r2SCAN with HSE06 band edges gives a K dopant on a Ba site in orthorhombic BaO3Si (No. 19) (at the chemical potential limit most favorable to the defect) (remark: further charges may be stable) a formation energy with Fermi level at valence band top (charge +1) of 2.11 eV, a formation energy with Fermi level at valence band top (charge 0) of 1.46 eV and a formation energy with Fermi level at valence band top (charge -1) of 2.91 eV.